Computed values

1. amorphous mixed oxide of indium, gallium and zinc in the atomic proportions 2:1:1, In atom (bonded to 5 O; 3.23 Å from the defect) at an O vacancy with one H 2.3 Å away (charge -1; as H on metal; the missing O was bonded to 1 In and 2 Ga; the metals nearest to the vacant site are Ga at 1.7 Å, In at 1.7 Å, Ga at 2.2 Å, Zn at 3.2 Å and In at 3.2 Å): r²SCAN (remark: not checked against measurements; a learned potential made the glass; it may ionize in a larger cell; metals trap two of the electrons, and in HSE06 such forms are almost never as stable as charge +1; without the cell's charged background, about 0.2 eV higher per unit of positive charge; with the core hole its sign may differ) initial-state ΔBE(In 1s) vs. the In mean in the defect-free film 0.12 eV, ΔEB(In 1s, initial state) with respect to the same site in the defect-free cell -0.04 eV
2. reaction TiCpCl3* → Ti(cyclo[CCHCHCHCH])Cl3* + H* on Al-terminated Al3Ti(110) precovered with 7.1 CH3 per nm², lateral cell area: 1.4 nm²: RPBE//rev-vdW-DF2 (remark: an adsorbed state may be short-lived; the layer has a lower arrangement that the search missed; the search may have missed a lower arrangement of the layer; the layer is metastable; the reactant is unbound in this method, so this means little) activation energy from the adsorbed reactant 3.93 eV
3. O absorbed interstitially just under the (111) surface of Pd, 3 O adatoms per cell (5.0 nm⁻²), the most weakly bound one moved to its preferred site between 2.15 and 4.3 Å deep while the rest remain adsorbed: rev-vdW-DF2 (remark: this method missed its lab check on pure metals) ΔE vs. O(ads) 1.79 eV
4. Si₄₆N₃₂C₂₆H₂₈ model of a-SiCN:H at 21 at% H, reaction Si-N + H2 → Si-H + H-N of one molecule with one Si-N bond, one typical site, r(Si–N) = 1.81 Å, CN of attacked Si = 3 N + 1 C, CN of leaving N = 3 Si, θ(Si–N–Si) = 113°, 121° from the reacting bond: r2SCAN on r2SCAN+rVV10 geometries (remark: not checked against measurements; the glass is a bond-switching model; other bonds change too; this glass's gap and easiest reactions may be those of defects) energy of the unreacted molecule adjacent to the bond vs. the isolated molecule and guest-free glass 0.67 eV
5. AlSc (Pm3̄m), freestanding (100) thin film (t = 0.84 nm), 5 atomic layers, Al-terminated on both sides, T = 300 K, transport along [011]: RPBE on rescaled r2SCAN geometries (remark: not checked against measurements) ballistic-limit G/W (chemical potential shift Δμ = -0.2 eV) 5.98 G₀/nm, ballistic-limit G/W (chemical potential shift Δμ = -0.1 eV) 6.15 G₀/nm, ballistic-limit G/W (chemical potential shift Δμ = +0.1 eV) 4.99 G₀/nm, ballistic-limit G/W (chemical potential shift Δμ = +0.2 eV) 4.15 G₀/nm
6. InAlP₂ (P-4m2) with 3.12% of the P sites occupied by Ge (6.8×10²⁰ cm⁻³), neutral dopants arranged periodically in an ordered alloy, fixed undoped r2SCAN cell, without spin-orbit interaction: LAK on r2SCAN geometries (remark: not checked against measurements; one dopant per cell can't show mixed charge states) number of free carriers per dopant atom in the host bands 0.00
7. osmium monosilicide (Pm3̄m), freestanding (110) thin film (t = 1.25 nm), 6-layer slab: RPBE on rescaled r2SCAN geometries (remark: not checked against measurements) E − E_bulk per atom at 0 K 0.207 eV/atom, surface excess energy based on nominal area at 0 K 1.59 J/m2
8. MoCl₄ adsorbed on (112)-oriented, Si-terminated tetragonal MoSi₂ after prior adsorption of 19.4 Mo atoms/nm², lateral cell area: 1.24 nm²: RPBE//rev-vdW-DF2 (remark: the same calculation in rev-vdW-DF2 missed its lab check on clean surfaces; an adsorbed state may be short-lived; it may split as it lands) ΔE_ads (negative for stable adsorption) -5.74 eV
9. acid dissociation [Mn(C₂O₄)(H₂O)₄] ⇌ [Mn(C₂O₄)(OH)(H₂O)₃]⁻ + H⁺ in water, ligand, in any protonation state: oxalate: ωB97M-V/SMD//B3LYP-D4 with 12 explicit outer waters (remark: this method missed its lab check; the method's mean absolute error on like measurements is 1.6 log units) −log Ka at 25 °C 10.2, ΔG° of reaction at 25 °C 58.4 kJ mol⁻¹
10. H_i in the interfacial region of GeO₂ on Ge(111), 1.2 Å deep in the amorphous GeO₂ measured from interface #1, number of O bonds 1 for charge +1 e and 1 for charge -1 e: HSE06 (remark: one site in one model) net spin moment, q = +1 0.00 μ_B, H–O bond length, the shortest bond of the H atom, in charge state +1 0.990 Å, IAO-based partial atomic charge on H at total charge +1 0.40 e
11. alpha-quartz silicon(IV) oxide, Si vacancy complexed with S at the O position, charge +1, spin 1/2, about C1 symmetry, nucleus: Si with 4 O at 1.59 to 1.66 Å, 2.91 Å from the atom with the most spin: DD-PBE0 on HSE06 geometries (remark: this charge is never the stable one) local spin population from Voronoi analysis 0.001 electrons
12. a-Al₂O₃-coated MoS₂ monolayer, S atom (bonded to 1 O at 1.51 Å and 3 Mo at 2.36 to 2.40 Å; 1.5 Å from the defect's centre; 1.4 Å into the monolayer MoS2 from the interface) at an O dangling bond (backed by two Al) (charge +1; 0.1 Å into the amorphous Al2O3 from the interface) in a stack: r2SCAN ΔSCF on HSE06+D3(BJ) geometries (remark: atoms' shifts narrowly missed their lab check; one small model of the interface; includes a wider rearrangement of the stack; atoms move off their sites; the defect has rebonded away from its first site) S 2p core-level shift vs. the average line in pristine monolayer MoS₂ 2.80 eV